DFT results

Q: What does HSE06+D3 give for Al$_2$S$_2$ClBr in Cm?
A: The calculated band gap is 4.48 eV.

Q: What does PBEsol give for Cs2BaCa2Se4 in C2/m?
A: The calculated band gap is 2.01 eV.

Task: estimate the HSE06 result for CuAlSeS in Cc.
Answer: calculated band gap 2.67 eV

Task: estimate the HISS+SOC result for BiMgCaBr in R$\bar{3}$m (on the lattice of CaMgBiI).
Answer: calculated band gap 1.58 eV